{"formula": "Co5MoSi4", "sg": "No. 123", "xc": "DFT (PBEsol)", "theoretical density [g cm⁻³]": 7.732, "⟨dNN⟩ [Å]": 2.378, "lattice parameter along the a axis [Å]": 2.677, "lattice constant c [Å]": 15.07, "mean first-shell distance ⟨R⟩ for the Co site [Å]": 2.478}
{"formula": "W2S3Se", "sg": "No. 160", "xc": "r2SCAN+D3(BJ)", "theoretical density [g cm⁻³]": 8.087, "⟨dNN⟩ [Å]": 2.426, "lattice parameter along the a axis [Å]": 3.200, "lattice constant c [Å]": 75.39, "average nearest-neighbor distance at the 6-coordinate W site [Å]": 2.436}
{"formula": "Nb4ScZrHf2", "sg": "No. 35", "case": "67% unlike-species pairs, Cmm2 ordering", "xc": "DFT (r2SCAN)", "theoretical density [g cm⁻³]": 8.801, "⟨dNN⟩ [Å]": 2.794, "lattice parameter along the a axis [Å]": 5.013, "lattice constant b [Å]": 10.11, "lattice constant c [Å]": 19.32}
{"formula": "PtGeO2", "sg": "P4/nmm", "xc": "r2SCAN+rVV10", "theoretical density [g cm⁻³]": 10.02, "⟨dNN⟩ [Å]": 2.030, "lattice parameter along the a axis [Å]": 3.423, "lattice constant c [Å]": 8.482, "average nearest-neighbor distance at the 4-coordinate Pt site [Å]": 2.217}
{"formula": "Mo2TaCN2", "sg": "No. 156", "xc": "DFT (r2SCAN)", "theoretical density [g cm⁻³]": 10.90, "⟨dNN⟩ [Å]": 2.184, "lattice parameter along the a axis [Å]": 2.919, "lattice constant c [Å]": 8.523, "average nearest-neighbor distance at the 6-coordinate Mo site [Å]": 2.182}
{"formula": "Ti3Se5Te", "sg": "No. 146", "xc": "r2SCAN+D3(BJ)", "theoretical density [g cm⁻³]": 5.385, "⟨dNN⟩ [Å]": 2.562, "lattice parameter along the a axis [Å]": 6.188, "lattice constant c [Å]": 18.58, "average nearest-neighbor distance at the 6-coordinate Ti site [Å]": 2.583}
{"formula": "Sn3WSe8", "sg": "No. 156", "xc": "r2SCAN+rVV10", "theoretical density [g cm⁻³]": 6.462, "⟨dNN⟩ [Å]": 2.668, "lattice parameter along the a axis [Å]": 3.728, "lattice constant c [Å]": 25.01, "average nearest-neighbor distance at the 6-coordinate W site [Å]": 2.607}
{"formula": "ZnAuRhNb", "sg": "No. 119", "xc": "DFT (PBEsol)", "theoretical density [g cm⁻³]": 12.56, "⟨dNN⟩ [Å]": 2.775, "lattice parameter along the a axis [Å]": 3.934, "lattice constant c [Å]": 7.826, "average nearest-neighbor distance at the 12-coordinate Nb site [Å]": 2.777}
{"formula": "IrPtNi2Si5", "sg": "Imm2", "xc": "DFT (PBEsol)", "theoretical density [g cm⁻³]": 8.475, "⟨dNN⟩ [Å]": 2.333, "lattice parameter along the a axis [Å]": 3.730, "lattice constant b [Å]": 3.796, "lattice constant c [Å]": 17.86, "average nearest-neighbor distance at the 8-coordinate Ir site [Å]": 2.528}
{"formula": "Pt2TiSSe5", "sg": "No. 8", "xc": "HSE06+D3", "theoretical density [g cm⁻³]": 7.469, "⟨dNN⟩ [Å]": 2.453, "lattice parameter along the a axis [Å]": 18.29, "lattice constant b [Å]": 3.613, "lattice constant c [Å]": 5.821, "β (conventional cell) [degrees]": 91.01}
{"formula": "Zr2IClBr4", "sg": "Cm", "case": "Cm order with 33% unlike pairs", "xc": "HSE06+D3", "theoretical density [g cm⁻³]": 4.011, "⟨dNN⟩ [Å]": 2.665, "lattice parameter along the a axis [Å]": 14.54, "lattice constant b [Å]": 12.04, "lattice constant c [Å]": 9.608, "β (conventional cell) [degrees]": 101.1}
{"formula": "Co3Fe3Mn2Hf4", "sg": "No. 166", "xc": "DFT (PBEsol)", "theoretical density [g cm⁻³]": 12.08, "⟨dNN⟩ [Å]": 2.539, "lattice parameter along the a axis [Å]": 4.871, "lattice constant c [Å]": 23.45}
{"formula": "tungsten trisulfide", "sg": "No. 2", "xc": "r2SCAN+D3(BJ)", "theoretical density [g cm⁻³]": 5.982, "⟨dNN⟩ [Å]": 2.396, "lattice parameter along the a axis [Å]": 3.121, "lattice constant b [Å]": 6.378, "lattice constant c [Å]": 8.063, "average nearest-neighbor distance at the 8-coordinate W site [Å]": 2.514}
{"formula": "Ru3Si4", "sg": "No. 12", "xc": "DFT (r2SCAN)", "theoretical density [g cm⁻³]": 6.766, "⟨dNN⟩ [Å]": 2.373, "lattice parameter along the a axis [Å]": 12.35, "lattice constant b [Å]": 2.952, "lattice constant c [Å]": 5.623, "β (conventional cell) [degrees]": 95.54}
{"formula": "Co2PdRu2Mn", "sg": "No. 99", "xc": "DFT (PBEsol)", "remark": "not the ground state", "theoretical density [g cm⁻³]": 10.87, "⟨dNN⟩ [Å]": 2.512, "lattice parameter along the a axis [Å]": 2.605, "lattice constant c [Å]": 10.84, "mean first-shell distance ⟨R⟩ for the Ru site [Å]": 2.635}
{"formula": "Ru2V2Ti2ScZr", "sg": "No. 115", "xc": "DFT (r2SCAN)", "theoretical density [g cm⁻³]": 6.738, "⟨dNN⟩ [Å]": 2.771, "lattice parameter along the a axis [Å]": 4.540, "lattice constant c [Å]": 6.407, "average nearest-neighbor distance at the 8-coordinate Sc site [Å]": 2.781}
{"formula": "In7As3Sb4", "sg": "No. 146", "xc": "DFT (r2SCAN)", "theoretical density [g cm⁻³]": 5.582, "⟨dNN⟩ [Å]": 2.714, "lattice parameter along the a axis [Å]": 11.90, "lattice constant c [Å]": 11.03, "average nearest-neighbor distance at the 4-coordinate In site [Å]": 2.758}
{"formula": "V2MoGe", "sg": "No. 40", "xc": "DFT (r2SCAN)", "theoretical density [g cm⁻³]": 8.100, "⟨dNN⟩ [Å]": 2.460, "lattice parameter along the a axis [Å]": 4.781, "lattice constant b [Å]": 6.802, "lattice constant c [Å]": 6.821, "average nearest-neighbor distance at the 14-coordinate V site [Å]": 2.791}
{"formula": "CoSc2O", "sg": "R-3m", "xc": "DFT (r2SCAN)", "theoretical density [g cm⁻³]": 5.050, "⟨dNN⟩ [Å]": 2.345, "lattice parameter along the a axis [Å]": 3.105, "lattice constant c [Å]": 19.47, "average nearest-neighbor distance at the 12-coordinate Co site [Å]": 2.845}
{"formula": "TlPt2Np2", "sg": "No. 127", "xc": "DFT (PBEsol)", "remark": "not the ground state", "theoretical density [g cm⁻³]": 16.47, "⟨dNN⟩ [Å]": 2.871, "lattice parameter along the a axis [Å]": 7.758, "lattice constant c [Å]": 3.580, "average nearest-neighbor distance at the 4-coordinate Tl site [Å]": 3.042}
{"formula": "full-Heusler Ru2TiSi", "case": "+1% uniaxial deformation along [110]", "xc": "DFT (r2SCAN)", "theoretical density [g cm⁻³]": 8.658, "⟨dNN⟩ [Å]": 2.575, "shortest Ru–neighbor distance in the first coordination shell [Å]": 2.575, "largest Ru–ligand distance in the first coordination shell [Å]": 2.600, "mean lateral strain ε_lat [%]": -0.267}
{"formula": "C6H5AsO3", "sg": "No. 11", "case": "P = 1 GPa", "xc": "HSE06+D3", "theoretical density [g cm⁻³]": 2.126, "⟨dNN⟩ [Å]": 1.185, "average nearest-neighbor distance at the 3-coordinate As site [Å]": 1.749}
{"formula": "Mn2NpGe2", "sg": "No. 139", "xc": "DFT (PBEsol)", "remark": "not the ground state", "theoretical density [g cm⁻³]": 10.28, "⟨dNN⟩ [Å]": 2.511, "lattice parameter along the a axis [Å]": 3.849, "lattice constant c [Å]": 10.73, "average nearest-neighbor distance at the 4-coordinate Mn site [Å]": 2.387}
{"formula": "Sn4SrBa", "sg": "No. 10", "xc": "DFT (r2SCAN)", "theoretical density [g cm⁻³]": 5.611, "⟨dNN⟩ [Å]": 3.088, "lattice parameter along the a axis [Å]": 5.553, "lattice constant b [Å]": 4.650, "lattice constant c [Å]": 8.021, "β (conventional cell) [degrees]": 90.25}
{"formula": "TlFe3Ge2", "sg": "No. 191", "xc": "DFT (PBEsol)", "remark": "not the ground state", "theoretical density [g cm⁻³]": 9.558, "⟨dNN⟩ [Å]": 2.468, "lattice parameter along the a axis [Å]": 5.182, "lattice constant c [Å]": 3.864, "average nearest-neighbor distance at the 6-coordinate Tl site [Å]": 2.591}
{"formula": "MgZnSe2", "sg": "Pmn21", "xc": "hybrid DFT (HSE06)", "theoretical density [g cm⁻³]": 4.166, "⟨dNN⟩ [Å]": 2.494}
{"formula": "FeIr4Ni2Pd", "sg": "Pm", "xc": "DFT (r2SCAN)", "theoretical density [g cm⁻³]": 16.24, "⟨dNN⟩ [Å]": 2.609, "lattice parameter along the a axis [Å]": 4.576, "lattice constant b [Å]": 2.701, "lattice constant c [Å]": 8.859, "β (conventional cell) [degrees]": 101.7}
{"formula": "Y2H2BrI3", "sg": "No. 187", "case": "15% unlike-species pairs, P3m1 ordering", "xc": "HSE06+D3", "theoretical density [g cm⁻³]": 5.124, "⟨dNN⟩ [Å]": 2.667, "lattice parameter along the a axis [Å]": 3.937, "lattice constant c [Å]": 30.93}
{"formula": "C2H5SbO2", "sg": "No. 1", "case": "P = 4 GPa", "xc": "rVV10", "theoretical density [g cm⁻³]": 3.037, "⟨dNN⟩ [Å]": 1.300, "average nearest-neighbor distance at the 3-coordinate Sb site [Å]": 1.891}
{"formula": "Sn2Zn2SrCa", "sg": "No. 164", "xc": "DFT (r2SCAN)", "theoretical density [g cm⁻³]": 5.160, "⟨dNN⟩ [Å]": 2.898, "lattice parameter along the a axis [Å]": 4.581, "lattice constant c [Å]": 8.782, "average nearest-neighbor distance at the 12-coordinate Ca site [Å]": 3.343}
{"formula": "SnCoCd2", "sg": "No. 194", "xc": "DFT (PBEsol)", "theoretical density [g cm⁻³]": 9.107, "⟨dNN⟩ [Å]": 2.669, "lattice parameter along the a axis [Å]": 4.398, "lattice constant c [Å]": 8.762, "average nearest-neighbor distance at the 11-coordinate Cd site [Å]": 2.942}
{"formula": "In4Au3CuLa2", "sg": "No. 115", "xc": "DFT (r2SCAN)", "theoretical density [g cm⁻³]": 9.772, "⟨dNN⟩ [Å]": 2.858, "lattice parameter along the a axis [Å]": 4.596, "lattice constant c [Å]": 11.19, "mean first-shell distance ⟨R⟩ for the In site [Å]": 2.720}